Computed values

Crystal, Case, Functional, Remark, Result
palladium at the coincidence-lattice interface between the (110) face of Mo and the (001) face of TiN, "A = 0.84 nm² per solute, coincidence lattice of 12:10 surface meshes, azimuthal rotation 26.2°, TiN strained by -1.9% and -4.1%", DFT (r2SCAN), "not checked against measurements; an idealized interface, with no sites tried inside the TiN; the fracture surfaces are metastable", "fracture-surface segregation energy of a solute in Mo, from a bulk substitutional site to the Mo fracture surface, negative if bound -1.98 eV"
Ga at the coincidence interface of Mo(110) with O-terminated α-quartz SiO2(0001), "one solute atom per 1.19 nm², matched at 17:6 surface cells, rotated by 4.7°, SiO2 strained by -0.9% and -4.3%", DFT (r2SCAN), "not checked against measurements; an idealized interface, with no sites tried inside the SiO2; the partner has distorted; the conductor would break within itself first; the fracture surfaces are metastable; the bare oxygen-rich face may have a lower form", "fracture-surface segregation energy of a solute in Mo, from a bulk substitutional site to the Mo fracture surface, negative if bound -2.79 eV"
Y at the Σ13 (431)[-111] symmetric tilt grain boundary in bcc Mo, one solute atom per 1.01 nm², DFT (r2SCAN), not checked against measurements, "solute energy at the most stable free-surface site on either side of the fracture, relative to substitutional solution in bulk Mo (negative = segregates) -3.21 eV"
Mo(110)/BCC Ta(110) coincidence interface doped with Au, "one impurity atom per 0.63 nm², near-coincidence match of 9:8 surface cells, in-plane rotation 19.5°, misfit accommodated by straining the tantalum 1.1% and 1.1%", DFT (r2SCAN), "not checked against measurements; an idealized interface, with no sites tried inside the Ta; an atom of the conductor has entered the other material", "fracture-surface segregation energy of a solute in Mo, from a bulk substitutional site to the Mo fracture surface, negative if bound -2.84 eV"